formula; space group; system; theory; remark; result
Mo3B; Cmcm; -; DFT-r2SCAN; -; "ħω_p,a 3.9 eV; plasma frequency along the b axis 4.2 eV; Drude plasma energy ħω_p in the c direction 5.0 eV"
AgZnGaTe3; Cm; -; r2SCAN with spin–orbit coupling; The undoped crystal's own electrons and holes change the coefficient by 10 μV/K or more up to 10¹⁸ per cm³ at 600 K and up to 10¹⁹ at 900 K, and the second set's often at heavier doping and lower temperature too. Those values, of which some even have their sign reversed, hang on the gap, and on giving electrons and holes the same relaxation time. r2SCAN usually makes a gap too narrow. HSE06 gives these bands a gap of 0.83 eV; "undoped conductivity-to-relaxation-time ratio in the third most conductive principal direction at 300 K 0.00014 ×10¹⁸ per Ω m s; undoped conductivity-to-relaxation-time ratio in the third most conductive principal direction at 600 K 0.025 ×10¹⁸ per Ω m s; undoped conductivity-to-relaxation-time ratio in the third most conductive principal direction at 900 K 0.17 ×10¹⁸ per Ω m s"
La3ZnAlS7; P63; -; DFT-r2SCAN; -; highest infrared-active longitudinal optical mode frequency 487 cm^-1
SrPdPt2O6; Cmmm; hole-type charge carriers; HSE06 with spin–orbit coupling; -; "Seebeck coefficient at 900 K and a carrier concentration of 1e+18 cm⁻³ 795 uV/K; Seebeck coefficient at 900 K and a carrier concentration of 1e+19 cm⁻³ 597 uV/K; Seebeck coefficient at 900 K and a carrier concentration of 1e+20 cm⁻³ 399 uV/K; Seebeck coefficient at 900 K and a carrier concentration of 1e+21 cm⁻³ 202 uV/K"
rutile NiF2; P42/mnm; at 600 kelvin; r2SCAN+U; -; "κL,a 6.6 W/(m K); κL along b 6.6 W/(m K); lattice thermal conductivity along the c axis 11 W/(m K)"
LiBC; P63/mmc; -; DFT-r2SCAN; -; "average linear thermal expansion coefficient at 300 K 9.4 ppm/K; coefficient of thermal expansion at 300 K in the full quasiharmonic approximation 9.8 ppm/K; Gruneisen constant at 300 K 1.22; thermal pressure coefficient γV at 300 K 3.5 MPa/K; relative volume increase due to zero-point motion 1.59 % of volume; equilibrium volume at 300 K 7.74 Å³/atom"
Ba3Bi2O6; I4/mmm; -; DFT-r2SCAN; -; "position of the strongest Raman peak 292 cm^-1; strongest Raman peak area as % of total spectral area 57; Raman efficiency of the strongest peak 3000 ×10⁻⁹ per cm per sr; Raman efficiency summed over all modes 5300 ×10⁻⁹ per cm per sr; average electronic dielectric constant 5.70"
TlAgSe; Pnma; hole-type charge carriers; r2SCAN with spin–orbit coupling; The undoped crystal's own electrons and holes change the coefficient by 10 μV/K or more up to 10¹⁸ per cm³ at 600 K and up to 10¹⁹ at 900 K, and the second set's often at heavier doping and lower temperature too. Those values, of which some even have their sign reversed, hang on the gap, and on giving electrons and holes the same relaxation time. r2SCAN usually makes a gap too narrow. HSE06 gives these bands a gap of 0.99 eV; "Seebeck coefficient at 600 K and a carrier concentration of 1e+18 cm⁻³ 660 uV/K; Seebeck coefficient at 600 K and a carrier concentration of 1e+19 cm⁻³ 473 uV/K; Seebeck coefficient at 600 K and a carrier concentration of 1e+20 cm⁻³ 282 uV/K; Seebeck coefficient at 600 K and a carrier concentration of 1e+21 cm⁻³ 122 uV/K"